Computed values

| Compound | Case | Theory | Remark | Result |
|---|---|---|---|---|
| Ca$_{3}$Ti$_{2}$O$_{7}$ member of the Ruddlesden-Popper homologous series | (001) film at 0% biaxial strain, space group Cmc21, the ideal Ruddlesden-Popper cell's axes a ≤ b, single domain at 0 K and fixed strain | r2SCAN+rVV10 with PBEsol's Born charges and ε∞ | this method missed its lab check; the cell is polar, so this may be a frozen ferroelectric's response | out-of-plane differential permittivity averaged over fields from −1 to +1 MV/cm 25.9; P$_{ind}$ normal to the film (E = 1 MV/cm) 2.21 μC/cm2; energy density ∫E dP on charging to 1 MV/cm along the surface normal 1.11 J/cm³ |
| anatase TiO$_{2}$ co-doped with 2 Y and 1 W on Ti sites per 8 formula units | lowest-energy arrangement identified, zero stress, space group P1, ideal anatase setting with a ≤ b, monodomain, clamped (constant-strain) response at 0 K | r2SCAN+rVV10 with PBEsol's Born charges and ε∞ | this method missed its lab check; the anatase cell is partly reconstructed; seems to include a switch that may be irreversible | secant permittivity along b between ±1 MV/cm 92.4; b-axis induced polarization at E = 1 MV/cm (stiffer bias polarity) 2.96 μC/cm2; stored energy density at 1 MV/cm along the b axis for the stiffer field polarity 1.44 J/cm³; field-induced polarization at 1 MV/cm along b in the softer sense 13.22 μC/cm2; stored energy density U under an electric field of 1 MV/cm in the more polarizable sense along b 3.04 J/cm³ |
| anatase (TiO$_{2}$)_8 containing 1 substitutional Ge at Ti positions | stress-free, space group P-42m, the ideal anatase cell's axes a ≤ b, single domain at 0 K and fixed strain | DFT-LDA | the same calculation in r2SCAN+rVV10 missed its lab check | secant permittivity along b between ±1 MV/cm 39.9; b-axis polarization induced by an electric field of 1 MV/cm 3.45 μC/cm2; stored energy density U under an electric field of 1 MV/cm along b 1.71 J/cm³ |
| rutile TiO2 with 2 Gd for Ti and 1 O vacancy in 12 formula units | lowest arrangement found, stress-free, space group P1, the ideal rutile cell's axes a ≤ b, single domain at 0 K and fixed strain | r2SCAN+rVV10 with PBEsol's Born charges and ε∞ | this method missed its lab check; the rutile cell is partly reconstructed; the rutile cell can't hold a distortion that may lower it; seems to include a switch that may be irreversible; the cell is polar, so this may be a frozen ferroelectric's response; undoped rutile TiO2 comes out much too soft | large-signal permittivity along c over ±1 MV/cm 143; induced dipole moment per unit volume at 1 MV/cm along +c or −c, whichever is dielectrically stiffer 4.95 μC/cm2; capacitive energy density on charging to 1 MV/cm along +c or −c, whichever is dielectrically stiffer 2.31 J/cm³; induced polarization at 1 MV/cm in the softer direction along the c axis 20.12 μC/cm2; stored energy density W at E = 1 MV/cm (E ∥ c, softer sense) 6.48 J/cm³ |
| rutile TiO$_{2}$ supercell (8 formula units) containing 1 oxygen vacancy and 2 La substituting for Ti | lowest-energy configuration found, relaxed to zero stress, space group P1, ideal rutile axes with a ≤ b, single domain at 0 K and constant strain | DFT (PBEsol) | the same calculation in r2SCAN+rVV10 missed its lab check; the rutile cell is probably only metastable; the rutile cell is partly reconstructed; undoped rutile TiO2 comes out much too soft | large-signal permittivity along c over ±1 MV/cm 33.5; induced dipole moment per unit volume at 1 MV/cm along +c or −c, whichever is dielectrically stiffer 2.80 μC/cm2; capacitive energy density on charging to 1 MV/cm along +c or −c, whichever is dielectrically stiffer 1.38 J/cm³; induced polarization at 1 MV/cm in the softer direction along the c axis 2.96 μC/cm2; stored energy density W at E = 1 MV/cm (E ∥ c, softer sense) 1.49 J/cm³ |
| coherent, periodic (111) multilayer of perovskite-phase SrTiO$_{3}$ and SrHfO$_{3}$ | 3/1 cation-plane sequence, zero-stress P$\bar{1}$ monodomain, pseudocubic convention a ≤ b ≤ c, fixed-strain response at 0 K | r2SCAN+rVV10 with PBEsol's Born charges and ε∞ | this method missed its lab check; omits the quantum motion that keeps real SrTiO3 non-polar | relative permittivity perpendicular to the layers, evaluated between ±1 MV/cm 110; out-of-plane polarisation induced by a field of 1 MV/cm 9.67 μC/cm2; energy storage density at 1 MV/cm perpendicular to the layers 4.74 J/cm³ |
| perovskite (SrTiO$_{3}$)_4 cell with Y occupying 2 of the Sr positions and 1 more left vacant | most favorable arrangement found, cell and ions relaxed, space group Pm, pseudo-cubic axes with a ≤ b ≤ c, monodomain fixed-strain response at 0 K | DFT (PBEsol) | the same calculation in r2SCAN+rVV10 missed its lab check; the cell is polar, so this may be a frozen ferroelectric's response; omits the quantum motion that keeps real SrTiO3 non-polar | large-signal permittivity along c over ±1 MV/cm 82.8; c-axis induced polarization at E = 1 MV/cm 7.24 μC/cm2; stored energy density ∫E dP from 0 to 1 MV/cm along c 3.50 J/cm³ |
| anatase TiO$_{2}$ co-doped with 1 Al and 1 Ta on Ti sites per 16 formula units | lowest arrangement found, stress-free, space group Pmm2, the ideal anatase cell's axes a ≤ b, single domain at 0 K and fixed strain | DFT-LDA | the same calculation in r2SCAN+rVV10 missed its lab check | secant permittivity along b between ±1 MV/cm 46.2; b-axis polarization induced by an electric field of 1 MV/cm 4.00 μC/cm2; stored energy density U under an electric field of 1 MV/cm along b 1.99 J/cm³ |
| rutile TiO$_{2}$ codoped with 2 Sc_Ti and 2 Cl_O per 8 f.u. | lowest arrangement found, stress-free, space group Imma, the ideal rutile cell's axes a ≤ b, single domain at 0 K and fixed strain | DFT (PBEsol) | the same calculation in r2SCAN+rVV10 missed its lab check; its symmetry isn't settled; undoped rutile TiO2 comes out much too soft | secant permittivity along b between ±1 MV/cm 155; b-axis polarization induced by an electric field of 1 MV/cm 13.64 μC/cm2; stored energy density U under an electric field of 1 MV/cm along b 5.24 J/cm³ |
| perovskite SrHfO$_{3}$ with 2 Y substituting for Hf and 1 O vacancy per 8 formula units | most favorable arrangement found, cell and ions relaxed, space group Pm, pseudo-cubic axes with a ≤ b ≤ c, monodomain fixed-strain response at 0 K | DFT-LDA | not checked against measurements | secant permittivity along a between ±1 MV/cm 33.4; dielectric polarisation induced along a by a 1 MV cm⁻¹ field 2.87 μC/cm2; ESD at 1 MV/cm along a 1.44 J/cm³ |
| rutile TiO2 with 1 Be for Ti and 2 interstitial H in 16 formula units | lowest arrangement found, stress-free, space group P1, the ideal rutile cell's axes a ≤ b, single domain at 0 K and fixed strain | r2SCAN+rVV10 with PBEsol's Born charges and ε∞ | this method missed its lab check; the rutile cell is partly reconstructed; the rutile cell can't hold a distortion that may lower it; the cell is polar, so this may be a frozen ferroelectric's response; undoped rutile TiO2 comes out much too soft | large-signal permittivity along c over ±1 MV/cm 170; induced dipole moment per unit volume at 1 MV/cm along +c or −c, whichever is dielectrically stiffer 14.78 μC/cm2; capacitive energy density on charging to 1 MV/cm along +c or −c, whichever is dielectrically stiffer 6.91 J/cm³; induced polarization at 1 MV/cm in the softer direction along the c axis 15.07 μC/cm2; stored energy density W at E = 1 MV/cm (E ∥ c, softer sense) 7.13 J/cm³ |
| Si-doped rutile TiO$_{2}$ (1 Si replacing Ti in 8 formula units) | (110) layer, -2% equibiaxial strain, C2/m monodomain, rutile aristotype axes a ≤ b, constant-strain conditions at 0 K | DFT (PBEsol) | the same calculation in r2SCAN+rVV10 missed its lab check; for one orientation of the dopants; undoped rutile TiO2 comes out much too soft | out-of-plane differential permittivity averaged over fields from −1 to +1 MV/cm 64.4; P$_{ind}$ normal to the film (E = 1 MV/cm) 5.61 μC/cm2; energy density ∫E dP on charging to 1 MV/cm along the surface normal 2.80 J/cm³ |
| (La, Ga) co-substituted perovskite CaTiO$_{3}$ (2 La on Ca sites and 2 Ga on Ti sites per 8 formula units) | one quasi-random cell, stress-free, space group Pm, pseudocubic axes a ≤ b ≤ c, single domain at 0 K and fixed strain | DFT (PBEsol) | the same calculation in r2SCAN+rVV10 missed its lab check; the perovskite cell's tilts and polarity may come from its cation order; seems to include a switch that may be irreversible; the cell is polar, so this may be a frozen ferroelectric's response; r2SCAN+rVV10 overestimates undoped CaTiO3's permittivity | secant permittivity along b between ±1 MV/cm 133; b-axis induced polarization at E = 1 MV/cm (stiffer bias polarity) 8.98 μC/cm2; stored energy density at 1 MV/cm along the b axis for the stiffer field polarity 3.38 J/cm³; field-induced polarization at 1 MV/cm along b in the softer sense 14.41 μC/cm2; stored energy density U under an electric field of 1 MV/cm in the more polarizable sense along b 3.74 J/cm³ |
| Zr-doped rutile TiO$_{2}$ (6 Zr replacing Ti in 8 formula units) | one stress-free SQS cell, Cm symmetry, axes of ideal rutile with a ≤ b, monodomain, T = 0 K, fixed strain | r2SCAN+rVV10 with PBEsol's Born charges and ε∞ | this method missed its lab check; the cell is polar, so this may be a frozen ferroelectric's response; undoped rutile TiO2 comes out much too soft | secant permittivity along b between ±1 MV/cm 47.0; b-axis induced polarization at E = 1 MV/cm (stiffer bias polarity) 4.01 μC/cm2; stored energy density at 1 MV/cm along the b axis for the stiffer field polarity 1.98 J/cm³; field-induced polarization at 1 MV/cm along b in the softer sense 4.14 μC/cm2; stored energy density U under an electric field of 1 MV/cm in the more polarizable sense along b 2.07 J/cm³ |
| perovskite CaTiO$_{3}$ with 1 Mg substituting for Ti and 1 O vacancy per 8 formula units | minimum-energy configuration among those sampled, fully optimized, P1 symmetry, a ≤ b ≤ c in pseudocubic notation, monodomain, clamped-cell response at 0 K | DFT (PBEsol) | the same calculation in r2SCAN+rVV10 missed its lab check; the cell is polar, so this may be a frozen ferroelectric's response; r2SCAN+rVV10 overestimates undoped CaTiO3's permittivity | secant permittivity along b between ±1 MV/cm 126; b-axis induced polarization at E = 1 MV/cm (stiffer bias polarity) 7.88 μC/cm2; stored energy density at 1 MV/cm along the b axis for the stiffer field polarity 3.40 J/cm³; field-induced polarization at 1 MV/cm along b in the softer sense 14.27 μC/cm2; stored energy density U under an electric field of 1 MV/cm in the more polarizable sense along b 5.28 J/cm³ |
| perovskite GdScO3 | (001) film at +3% biaxial strain, space group Cc, pseudocubic axes a ≤ b, single domain at 0 K and fixed strain | DFT-LDA | not checked against measurements | out-of-plane differential permittivity averaged over fields from −1 to +1 MV/cm 17.8; P$_{ind}$ normal to the film (E = 1 MV/cm) 1.49 μC/cm2; energy density ∫E dP on charging to 1 MV/cm along the surface normal 0.74 J/cm³ |
| LaAlO$_{3}$ (perovskite) | film orientation: (001), biaxial strain: -1%, space group: I4/mcm, axes: pseudocubic with a ≤ b, single domain, fixed strain, 0 K | DFT-LDA | not checked against measurements | out-of-plane differential permittivity averaged over fields from −1 to +1 MV/cm 25.8; P$_{ind}$ normal to the film (E = 1 MV/cm) 2.20 μC/cm2; energy density ∫E dP on charging to 1 MV/cm along the surface normal 1.12 J/cm³ |
| Ba$_{2}$TiO$_{4}$ member of the Ruddlesden-Popper homologous series | stress-free, space group Cmcm, the ideal Ruddlesden-Popper cell's axes a ≤ b, single domain at 0 K and fixed strain | r2SCAN+rVV10 with PBEsol's Born charges and ε∞ | this method missed its lab check; functionals give different space groups; seems to include a switch that may be irreversible | secant permittivity along b between ±1 MV/cm 163; b-axis polarization induced by an electric field of 1 MV/cm 14.32 μC/cm2; stored energy density U under an electric field of 1 MV/cm along b 2.53 J/cm³ |
| perovskite SrHfO$_{3}$ with 2 Ga substituting for Hf and 1 O vacancy per 8 formula units | lowest arrangement found, stress-free, space group Amm2, pseudocubic axes a ≤ b ≤ c, single domain at 0 K and fixed strain | r2SCAN+rVV10 with PBEsol's Born charges and ε∞ | not checked against measurements | secant permittivity along b between ±1 MV/cm 25.8; b-axis induced polarization at E = 1 MV/cm (stiffer bias polarity) 2.18 μC/cm2; stored energy density at 1 MV/cm along the b axis for the stiffer field polarity 1.08 J/cm³; field-induced polarization at 1 MV/cm along b in the softer sense 2.21 μC/cm2; stored energy density U under an electric field of 1 MV/cm in the more polarizable sense along b 1.12 J/cm³ |
| anatase TiO$_{2}$ co-doped with 1 Gd substituting for Ti and 1 interstitial H per 8 formula units | lowest-energy arrangement identified, zero stress, space group P1, ideal anatase setting with a ≤ b, monodomain, clamped (constant-strain) response at 0 K | r2SCAN+rVV10 with PBEsol's Born charges and ε∞ | this method missed its lab check; the cell is polar, so this may be a frozen ferroelectric's response | secant permittivity along b between ±1 MV/cm 56.6; b-axis induced polarization at E = 1 MV/cm (stiffer bias polarity) 4.88 μC/cm2; stored energy density at 1 MV/cm along the b axis for the stiffer field polarity 2.32 J/cm³; field-induced polarization at 1 MV/cm along b in the softer sense 4.97 μC/cm2; stored energy density U under an electric field of 1 MV/cm in the more polarizable sense along b 2.37 J/cm³ |
| perovskite SrTiO3 with 1 La for Sr and 1 Al for Ti in 8 formula units | one quasi-random cell, stress-free, space group P1, pseudocubic axes a ≤ b ≤ c, single domain at 0 K and fixed strain | DFT-LDA | the same calculation in r2SCAN+rVV10 missed its lab check; the cell is polar, so this may be a frozen ferroelectric's response; omits the quantum motion that keeps real SrTiO3 non-polar | secant permittivity along a between ±1 MV/cm 120; field-induced polarization along a at 1 MV/cm (stiffer sense) 10.31 μC/cm2; volumetric energy density on charging to 1 MV cm⁻¹ in the dielectrically stiffer sense along a 4.60 J/cm³; induced dipole moment per unit volume along a at 1 MV/cm (softer bias polarity) 10.71 μC/cm2; stored energy density at 1 MV/cm along a (softer field polarity) 4.76 J/cm³ |
| superlattice built from repeated rutile TiO$_{2}$/SiO$_{2}$ (100) bilayers | stress-free stack of alternating 1- and 3-cation-plane slabs, P2/m, ideal rutile coordinate system, evaluated for one domain at 0 K and constant strain | DFT (PBEsol) | the same calculation in r2SCAN+rVV10 missed its lab check; undoped rutile TiO2 comes out much too soft | relative permittivity perpendicular to the layers, evaluated between ±1 MV/cm 16.4; out-of-plane polarisation induced by a field of 1 MV/cm 1.36 μC/cm2; energy storage density at 1 MV/cm perpendicular to the layers 0.68 J/cm³ |
| SrTiO$_{3}$ (perovskite) | (111) epilayer, in-plane strain -3%, space group C2/m, pseudocubic a ≤ b ≤ c, monodomain, strain clamped, T = 0 K | r2SCAN+rVV10 with PBEsol's Born charges and ε∞ | this method missed its lab check; omits the quantum motion that keeps real SrTiO3 non-polar | out-of-plane differential permittivity averaged over fields from −1 to +1 MV/cm 203; P$_{ind}$ normal to the film (E = 1 MV/cm) 17.88 μC/cm2; energy density ∫E dP on charging to 1 MV/cm along the surface normal 7.39 J/cm³ |
| anatase TiO2 with 2 Er for Ti and 1 O vacancy in 8 formula units | lowest arrangement found, stress-free, space group P1, the ideal anatase cell's axes a ≤ b, single domain at 0 K and fixed strain | DFT-LDA | the same calculation in r2SCAN+rVV10 missed its lab check; the anatase cell is probably only metastable; the anatase cell is partly reconstructed | secant permittivity along b between ±1 MV/cm 21.8; b-axis induced polarization at E = 1 MV/cm (stiffer bias polarity) 1.82 μC/cm2; stored energy density at 1 MV/cm along the b axis for the stiffer field polarity 0.90 J/cm³; field-induced polarization at 1 MV/cm along b in the softer sense 1.86 μC/cm2; stored energy density U under an electric field of 1 MV/cm in the more polarizable sense along b 0.93 J/cm³ |